Calculated properties

According to r2SCAN meta-GGA, a (011)-oriented monoclinic Y₁₂AuTa₃O₂₈ surface (P2) (remark: may be polar) has a surface energy per unit area of 1.26 J m-2. At the r2SCAN meta-GGA level, monoclinic HgZn₆O₇ (P2₁) shows a r2SCAN-calculated ε_inf of 4.89. At the r2SCAN meta-GGA level, Zr4GaPbC2 (P-6m2) shows a rigidity modulus of 89 GPa and a modulus of elasticity of 219 GPa. At the r2SCAN meta-GGA level, Cs2CuNbTe4 (C2) shows a crystal density of 4.75 g cm⁻³, a decomposition energy ΔEd (compound minus competing phases) of -1 meV per atom and a crystal binding energy relative to isolated atoms of 3.44 eV atom⁻¹. At the r2SCAN meta-GGA level, B in an interstitial position in rhombohedral Y₄Rh₃Pt₉ (R3̄m) shows a B–host binding energy for a single guest atom of -0.33 eV, a relaxation volume of one B interstitial of 15.4 Å³ and a net cell magnetic moment change ΔM for one added B atom of 0.00 μB. At the HSE06+D3 level, trigonal PbHg₂S₂O₆F₈ (P3̄) shows a mean atomic volume of 15.4 Å³/atom. At the r2SCAN meta-GGA level, trigonal Sc₂TlB₃ (P3̄m1) shows a mean atomic volume of 13.5 Å³/atom. According to r2SCAN+rVV10, monoclinic Bi₄As₈O₁₇ (Pc) has a magnetic moment per atom of 0.00 μB/atom. At the r2SCAN+rVV10 level, a (100)-oriented olivine-type Mn₂GeTe₄ surface shows a surface energy per unit area of 0.32 J m-2. At the r2SCAN meta-GGA level, orthorhombic InTiMo₂O₆ (Amm2) shows an E_f of -2.12 eV atom⁻¹. According to an optimally tuned hybrid (PBE-based), rhombohedral NaBa₂SrCdAsS₃ (R3m) has a tuned short-range Fock exchange fraction α of 26.3 % and a second central moment of the Wannier function used in the tuning procedure of 4.05 Å². According to r2SCAN meta-GGA, a (001)-oriented orthorhombic Pt₂RhSi surface (Cmcm) has a work function φ of 5.03 eV. At the HSE06 hybrid DFT level, Tl2GeO3 (P21) (no spin) shows a calculated bandgap energy of 2.63 eV. According to r2SCAN+rVV10, trigonal Pt₁₁Te₁₃ (P3m1) has a crystal density of 11.35 g cm⁻³, a decomposition energy ΔEd (compound minus competing phases) of 25 meV per atom, a crystal binding energy relative to isolated atoms of 4.53 eV atom⁻¹ and an electronic DOS g(EF) of 0.37 per eV per atom. According to r2SCAN, without spin-orbit coupling, averaged at 300 K, over all directions, Rh15Ir(BO3)16 (R-3) (remark: or more) has a mean hole effective mass mh* of 50.00 m₀. According to r2SCAN meta-GGA, a (311)-oriented monoclinic Sc₃C₂ surface (C2/m) has an ionisation energy of 3.53 eV. At the r2SCAN+rVV10 level, rhombohedral Sr₅Te₂S₃ (R3̄m) shows a crystal density of 4.25 g cm⁻³, a decomposition energy ΔEd (compound minus competing phases) of 39 meV per atom and a crystal binding energy relative to isolated atoms of 4.67 eV atom⁻¹. According to HSE06 hybrid DFT, Sr3Hg12TeS14 (C2) has a calculated bandgap energy of 2.09 eV. At the r2SCAN meta-GGA level, orthorhombic Ba₃PtO₄ (Cmm2) shows a mean atomic volume of 18.8 Å³/atom. At the HSEsol level, tetragonal Al₂SbAs (I4̄2d) shows an E_f of -0.42 eV atom⁻¹. At the r2SCAN meta-GGA level, rhombohedral Nb₂CoAl₃ (R3̄m) shows a mean atomic volume of 14.8 Å³/atom. Measurements on MoO2 (monoclinic, P21/c) find a formation enthalpy of -590 kJ/mol (298 K). At the r2SCAN meta-GGA level, monoclinic MoO₂ (P2₁) shows an E_f of -2.09 eV atom⁻¹. At the r2SCAN+rVV10 level, trigonal Cs₂NiAl₄Si₂ (P3̄m1) shows a calculated bandgap energy of 0.00 eV. At the r2SCAN meta-GGA level, trigonal Li₂Ag₆Ru₃IrO₁₂ (P312) shows a mean atomic volume of 12.3 Å³/atom. At the r2SCAN+rVV10 level, AgAlF6 (R-3) shows a mean atomic volume of 11.4 Å³/atom. At the r2SCAN meta-GGA level, a (1̄24)-oriented triclinic Zn₂Ga₂S₅ surface (P1) shows a surface energy per unit area of 0.61 J m-2. At the r2SCANh level, monoclinic Ca₈PtGe₁₅O₄₀ (P2) shows an E_f of -2.24 eV atom⁻¹. At the r2SCAN meta-GGA level, Ba3Cd4O7 (C2/m) shows a mean atomic volume of 16.5 Å³/atom. At the r2SCAN meta-GGA level, monoclinic K₂NaSrCaY₃Mn₄O₁₆ (P2₁/m) (remark: the magnetic order is undecided) shows a max. atomic moment of 2.34 μB, a saturation magnetization of 0.20 T and an energy of the lowest non-ferromagnetic order relative to the ferromagnetic state of -7.1 meV per magnetic atom. According to HSE06 hybrid DFT, triclinic La₄CuAl₃O₁₂ (P1̄) has a calculated bandgap energy of 2.66 eV. At the r2SCAN meta-GGA level, triclinic GdAg₇NbV₇O₈F₃₂ (P1) (remark: the magnetic order is undecided) shows a max. atomic moment of 6.85 μB, a saturation magnetization of 0.13 T, a magnitude of the spin polarisation P at the Fermi energy of 16 % and an energy of the lowest non-ferromagnetic order relative to the ferromagnetic state of -0.1 meV per magnetic atom. According to G0W0 from r2SCAN, orthorhombic LaAcN₂ (Pna2₁) (atoms: as cut) has a calculated QP gap at the G0W0 level of 1.58 eV.